Q: What does PET-OMat-S+D3(BJ) (machine-learned potential) give for TlAlPAs(11-20) surface [P3m1, No. 156] (film thickness 4.1 Å)?
A: The surface energy is 0.6 J m⁻².

Task: estimate the HSE06 hybrid DFT result for the Sr_{Ba} defect (4-fold site) in Ba2Ge [Pnma, No. 62] (12.5% Sr-doped).
Answer: computed widest band gap in the vicinity of the Fermi level 0.326 eV and computed gap between the highest occupied and lowest unoccupied levels 0.326 eV